First-principles data

The (10-10) surface of AgCu2 in P-3m1 (9.3 Å film) was studied in DFT-r2SCAN, where its WF equals 4.5 eV.
Within RPBE, the monoclinic MoWSi4 (100) surface in C2/m, no. 12 (11.7 Å thick) is found to have a WF of 4.4 eV.
Within PBE+D3(BJ), a nanosheet of trigonal ZrSeTe in P3m1, no. 156 (thickness 1 layer) is found to have a WF of 4.9 eV.
the orthorhombic WHfO4 (010) surface in Cmmm, no. 65 (3.5 Å thick) was studied in DFT-PBEsol, where its WF equals 4.7 eV.
Within DFT-r2SCAN, the orthorhombic NiIrGeSi (010) surface in Pmc2_1, no. 26 (11.8 Å thick) is found to have a WF of 4.8 eV.
the δ-HfN (001) surface (4.5 Å thick) was studied in AM05, where its WF equals 3.0 eV. Experimentally, HfN (Fm-3m) has a work function of 3.7 eV.
Within DFT-PBEsol, the (010) surface of TiMoPt2Ni2 in Cm (8.2 Å film) is found to have a WF of 4.5 eV.
the tetragonal Ti4CS (100) surface in I-4m2, no. 119 (8.9 Å thick) was studied in DFT-PBE, where its WF equals 3.5 eV.
Within DFT-PBEsol, the tetragonal Al2RuCo (110) surface in P4/mmm, no. 123 (10.3 Å thick) is found to have a WF of 4.9 eV.
the cubic AlBeB (110) surface in F-43m, no. 216 (7.0 Å thick) was studied in PBE+D3(BJ), where its WF equals 4.4 eV.
Within DFT-r2SCAN, the monoclinic Mo3WTa (010) surface in Cm, no. 8 (4.5 Å thick) is found to have a WF of 4.5 eV.
A (100) slab of Rh5Ir (~13 Å slab cut parallel to {111} of the cubic parent structure, with Cu occupying the outermost Rh sites) was studied in DFT (LDA), where its WF equals 5.1 eV.